Computed values

HSE06 ΔSCF on r²SCAN+rVV10 geometries predicts that a Hf atom (bonded to 4 I, and to N of the surface) of intact adsorbed HfI4 on β-Si₃N₄(0001) surface with 6.0 NH₂ and 6.0 NH groups per nm² (surface coverage 0.67 nm⁻²) (remark: its lab check passed, but had no case like this; its calibration, in a metal, may not carry over; less sure, as electrons probably drifted into a level that the hole pulls down; less sure for a transition metal in a compound) has a core-level Hf 4f7/2 binding energy (from the vacuum level of the adsorbate-free surface, calibrated to one measured line) of 21.22 eV.
harmonic transition-state theory on r²SCAN+rVV10//rev-vdW-DF2 gives the reaction Ni(CH2CHCH2)2* → Ni(CH2CHCH2)* + CH2CHCH2* on Al/Ni-terminated NiAl(110) (remark: the same calculation in rev-vdW-DF2 missed its lab check on barriers) a log10 of the forward rate constant in s⁻¹ (200 °C) of 10.9, a log10 of the forward rate constant in s⁻¹ (300 °C) of 11.4, a log10 of the forward rate constant in s⁻¹ (400 °C) of 11.7, a log10 of the backward rate constant in s⁻¹ (300 °C, per site at unit coverages) of 6.0 and a log10 of the reaction probability per collision from the gas (300 °C) of 0.0.
r²SCAN + Boltzmann transport with a constant mean free path gives Ba3 Pb5 (space group Cmcm) (r2SCAN-relaxed structure, b < a < c) (remark: this method missed its lab check; the bands' parts of the mean Hall coefficient nearly cancel, so unequal scattering could change even its sign) an apparent carrier density from the size of the mean Hall coefficient at 295 K of 3.33 ×10²² cm⁻³ and a Hall mobility at 295 K per nm of mean free path of 0.483 cm²/(V s).
HSE06 on r²SCAN geometries gives Ge-site-doped SiGe (F-43m) with 7.3×10²⁰ P atoms per cm³ (3.12% of that sublattice) (non-SOC calculation, ordered alloy host at its undoped r2SCAN lattice constants, periodic neutral impurity array) (remark: not checked against measurements) a Fermi level above the conduction band edge (undoped host with as many electrons in rigid bands) of 0.242 eV and a density of states at the Fermi level (undoped host with as many electrons in rigid bands) of 4.8e+21 per eV per cm³.
B2GP-PLYP-D3(BJ)//ωB97X-D3(BJ) predicts that the gas-phase dissociation TiMeCl3 → TiMeCl2 + Cl (remark: not checked against measurements) has a bond dissociation energy at 0 K of 4.33 eV.
HSE06-D3(BJ)//r²SCAN+rVV10 predicts that the ligand transfer F* + GeCl4 → Cl* + GeFCl3, which hands Cl to a top Zn atom (originally bonded to 4 F and 1 O) on fluorinated ZnO(10-10) in the wurtzite structure, 11.9×10¹⁴ F/cm² (simulation cell with a 1.34 nm² cross-section parallel to the surface) (remark: r2SCAN+rVV10 missed its lab check on barriers; the surface is metastable, as it has a lower form) has an activation barrier (from the adsorbed state) of 0.57 eV, a transition-state energy (relative to the separated reactants) of -0.01 eV, a reverse barrier (from the adsorbed products) of 0.96 eV and an overall barrier (largest rise from any state to a later one, desorption included) of 0.57 eV.
RPBE ΔSCF on r²SCAN+rVV10 geometries gives a C atom (bonded to 3 H and In; one of 3 alike) of intact adsorbed InMe3 on clean Cu(111) surface (surface coverage 1.14 nm⁻²) (remark: its lab check passed, but had no case like this; at best metastable, as a reacted form is lower) a core-level C 1s binding energy (from the Fermi level, calibrated to one measured line) of 282.68 eV.
LAK ΔSCF on r²SCAN geometries gives a Ga atom (with a share of the trapped electrons; neighbours O at 1.86, 1.88 and 1.88 Å; nearest metal In at 2.70 Å; 3.15 Å from the defect) at interstitial H (charge -1; as a hydroxyl; nearest metals In at 2.4 Å, In at 2.5 Å, Zn at 2.6 Å, Zn at 2.8 Å and Ga at 3.1 Å) in amorphous InGaZnO₄ with a low mass density of 5.24 g cm⁻³ (remark: not checked against measurements; a learned potential made the glass; metals trap two of the electrons, and in HSE06 such forms are almost never as stable as charge +1; includes a lasting rearrangement of the glass; without the cell's charged background, about 0.2 eV higher per unit of positive charge) a core-level Ga 2p binding-energy shift (relative to its element's mean in the defect-free film) of -0.77 eV.
rev-vdW-DF2 predicts that the activated complex for oxygen diffusion into the (111) face of platinum (O coverage 2.1 atoms/nm², between the most stable surface site and the most stable subsurface site up to 2.15 Å deep) has a height of O above the clean surface's top atoms of -0.88 Å, a distance from O to the nearest Pt of 1.95 Å and a Bader charge of O of -0.69 e.
B2GP-PLYP-D3(BJ)//ωB97X-D3(BJ) predicts that gas-phase negative ion formation via e⁻ + SiHFClI → SiHClI⁻ + F (remark: not checked against measurements) has a thermochemical threshold energy at 0 K of 3.91 eV.
r²SCAN molecular dynamics predicts that one impact of a neutral 5 eV H atom on bare silicon (100) with p(2×2) dimer buckling (projectile launched perpendicular to the surface, aimed to miss top-layer silicon by 1.79 Å and silicon 1.4 Å deep by 0.84 Å, 0 K substrate, depths taken from the highest host atom, negative above it) (remark: one trajectory, not a mean) has a distance from the projectile to its nearest atom (at 0.3 fs) of 3.08 Å, a distance from the projectile to its nearest atom (at 2.3 fs) of 2.59 Å, a distance from the projectile to its nearest atom (at 4.2 fs) of 2.15 Å, a distance from the projectile to its nearest atom (at 6.1 fs) of 1.77 Å, a distance from the projectile to its nearest atom (at 7.9 fs) of 1.49 Å and a distance from the projectile to its nearest atom (at 9.8 fs) of 1.30 Å.
transition-state theory on rev-vdW-DF2//r²SCAN+rVV10 (no better than guessing on published processes) gives the initial uptake of HfCl4 after the inhibitor 3-hexyne (100 Pa; a layer with a one-molecule gap in each cell wherever it stays) on bare Cu(111) versus AlN(0001), with NH₂ on three in four of the top Al atoms and NH₃ on the rest (P_prec = 10 Pa) (remark: this method missed its lab check on sticking probabilities; first steps on ideal surfaces, not a film's selectivity; the limits are for a further step that takes 1 s or no time; this approach missed its lab check on selectivity) a lower limit of log10 of the uptake rate on Cu(111) over that on AlN (150 °C) of -8.0, a lower limit of log10 of the uptake rate on Cu(111) over that on AlN (350 °C) of -8.9, a upper limit of log10 of the uptake rate on Cu(111) over that on AlN (150 °C) of 0.8 and a upper limit of log10 of the uptake rate on Cu(111) over that on AlN (350 °C) of 2.1.
PBEsol gives L12 LuGa₃ (remark: not checked against measurements) a ballistic conductance per area (across the (001) plane) of 0.825 ×10¹⁵ S/m², a ballistic conductance per area (across the (110) plane) of 0.826 ×10¹⁵ S/m², a ballistic conductance per area (across the (111) plane) of 0.811 ×10¹⁵ S/m² and a ballistic conductance per area (mean over all planes) of 0.826 ×10¹⁵ S/m².
HSE06 on r²SCAN geometries predicts that an O vacancy holding one H (charge 0; as H on metal; the missing O was bonded to 1 In and 3 Zn; nearest metals Zn at 1.9 Å, Zn at 2.0 Å, In at 2.2 Å, Zn at 2.2 Å and Zn at 3.1 Å) in amorphous phase of In-Ga-Zn-O with 5:1:6 cation stoichiometry (remark: not checked against measurements; a learned potential made the glass; it may ionize in a larger cell; this form is never the stable one in HSE06) has a standard deviation of the whole ESR pattern from In, Ga and H hyperfine splittings of 40.7 mT, a standard deviation of the whole ESR pattern from In, Ga and H hyperfine splittings (without the nucleus that adds most) of 31.0 mT and a participation ratio of the spin (as a share of a cell of about 160 atoms) of 0.086.
r²SCAN+rVV10 predicts that a monolayer of SnSe isostructural with SnS (at -2% biaxial strain, uniform polarization reversal at fixed lattice, s is the path length over all atoms) (remark: not checked against measurements) has a polar displacement of the metals along the armchair axis at s = 0.08 Å of 0.26 Å, a polar displacement of the metals along the armchair axis at s = 0.15 Å of 0.21 Å, a polar displacement of the metals along the armchair axis at s = 0.23 Å of 0.15 Å, a polar displacement of the metals along the armchair axis at s = 0.31 Å of 0.08 Å and a polar displacement of the metals along the armchair axis at s = 0.39 Å of 0.00 Å.
PBEsol predicts that randomly placed interstitial O atoms in Al3Ti (space group I4/mmm) (D022 structure, 3.1 per 100 lattice sites) has a density of states at the Fermi level of 0.45 states/(eV atom).